Calculated properties

## Co4GaAl3 [Pmmm]
r2SCAN results
real dielectric function ε1(633 nm): 2.0

## Ba2PtAl2 [R-3m]
r2SCAN results
Pt–Al nearest-neighbor distance: 2.56 Å
Ba–Al nearest-neighbor distance: 3.46 Å

## CuAuSeS3 [P21/m], 197Au Mössbauer spectrum
r2SCAN results
quadrupole splitting (QS) at the Au site: 2.36 mm/s
principal component of the electric field gradient at the gold site: 22.2 ×10²¹ V/m²
quadrupole asymmetry parameter for gold: 0.13

## I4̄2d SiO₂(101)/Fm3̄m CaF₂(111) interface
r²SCAN+rVV10 results
ideal work of separation (W_sep): 0.60 J/m^2
interface dipole barrier: 0.59 eV

## MgRh2Ir [Cmmm]
r2SCAN results
principal component of the electric field gradient at the iridium site: 5.37 ×10²¹ V/m²
quadrupole asymmetry parameter for iridium: 0.71
modulus of the iridium nuclear quadrupole coupling e²Qq/h: 106 MHz
highest-frequency Ir NQR line: 57.2 MHz

## Ca₂GaSbSe₅ [Cmc2₁, #36]
r²SCAN+rVV10 results
rms atomic displacement of calcium per Cartesian direction at 0 K: 0.059 Å
rms atomic displacement of gallium per Cartesian direction at 0 K: 0.044 Å
rms atomic displacement of antimony per Cartesian direction at 0 K: 0.041 Å
rms atomic displacement of selenium per Cartesian direction at 0 K: 0.045 Å

## Ca₆AuIn₃ [P2₁/m, #11]
r2SCAN results
principal component of the electric field gradient at the gold site: 12.1 ×10²¹ V/m²
quadrupole asymmetry parameter for gold: 0.23
modulus of the gold nuclear quadrupole coupling e²Qq/h: 160 MHz
highest-frequency Au NQR line: 80.9 MHz

## Ag₄P₂S₇ [C2/c, #15], electron carriers
HSE06 with spin–orbit coupling results
Seebeck coefficient at 300 K and a carrier concentration of 1e+21 cm⁻³: -38 μV K⁻¹

## La(SeO₃)₂ [P2₁/c, #14]
r²SCAN shifted to the HSE06 gap results
direct-transition absorption coefficient α(589 nm): 19 per μm

## film of Tb on GaN(0001̄)
r2SCAN results
γ_int: -2.38 J/m^2

## SrEu(OH)₂Br₂ [Cm, #8]
r²SCAN+U results
TC: 1.7 K
mean-field ordering temperature: 2.8 K
paramagnetic Curie–Weiss temperature: 2.8 K
total magnon bandwidth W_mag: 0.35 meV
spin-wave exchange stiffness D: 0.66 meV Å²
micromagnetic exchange stiffness: 0.01 pJ/m

## LaCo₂Zn₂ [C2/m, #12]
r²SCAN with spin–orbit coupling results
local orbital moment on Co with [1 0 −0.28] as the spin quantisation axis: 0.067 μ_B
local orbital moment on Zn with [1 0 −0.28] as the spin quantisation axis: -0.002 μ_B
orbital magnetic moment of zinc with spins along the b axis: -0.002 μ_B

## Zr₆CrAl₂ [P6̄2m, #189]
r2SCAN results
paramagnetic Curie–Weiss temperature: -498 K

## TiIrZn [P3̄m1, #164], iridium-193 Mössbauer spectra
r2SCAN results
quadrupole splitting (QS) at the Ir site: 0.81 mm/s
principal component of the electric field gradient at the iridium site: 5.26 ×10²¹ V/m²
quadrupole asymmetry parameter for iridium: 0.00

## RaMn₂F₆ [P3̄1m, #162]
r²SCAN with spin–orbit coupling results
Mn orbital moment for magnetization along the c axis: 0.002 μ_B
μ_orb of Mn (spins ∥ [1 1̄ 0]): 0.002 μ_B

## Ni₂Pt₃Ag [P4/mmm, #123]
r²SCAN with spin–orbit coupling results
magnetocrystalline anisotropy K: -5.10 MJ/m³
magneto-crystalline anisotropy energy E_MCA: -1.4 meV per magnetic atom

## ordered Sn₀.₁₂₅Ge₀.₈₇₅Te [R3m, #160], Ga-on-Ge substitution (Ga_Ge), site 9b at 0.17 0.83 0.33, in the growth that favours it most
r²SCAN+rVV10 with HSE06 band edges results
formation energy at the VBM for charge state 0: 0.50 eV
formation energy at the VBM for charge state -1: 0.50 eV

## MnOF₂ [P2₁/c, #14]
r²SCAN+U results
magnetic moment per atom: 0.00 Bohr magnetons per atom

## ScHfFe₂ [Fm3̄m, #225]
r²SCAN with spin–orbit coupling results
orbital moment μL of Fe for spins parallel to the a axis: 0.049 μ_B

## Sr₂IrAgN [P4/mmm, #123]
r2SCAN results
modulus of the iridium nuclear quadrupole coupling e²Qq/h: 1058 MHz
highest-frequency Ir NQR line: 529 MHz

## La₃Ir₂Si₄ [C2/m, #12]
r2SCAN results
principal component of the electric field gradient at the iridium site: 29.5 ×10²¹ V/m²
quadrupole asymmetry parameter for iridium: 0.77
modulus of the iridium nuclear quadrupole coupling e²Qq/h: 581 MHz
highest-frequency Ir NQR line: 318 MHz

## BaIrAl₉ [P6₃/mmc, #194], iridium-193 Mössbauer spectra
r2SCAN results
quadrupole splitting (QS) at the Ir site: -0.71 mm/s
principal component of the electric field gradient at the iridium site: -4.61 ×10²¹ V/m²
quadrupole asymmetry parameter for iridium: 0.00

## C₁₄H₈AgN₃O₃ [P1̄, #2]
r²SCAN+rVV10 results
mean net atomic charge of H from Bader analysis: 0.08 e

## Cu2HgGeSeS3 [Cm], Sb on Ge's site
HSE06 results
donor level (1+/0) above Ev: 0.85 eV
donor level (1+/0) below Ec: 0.09 eV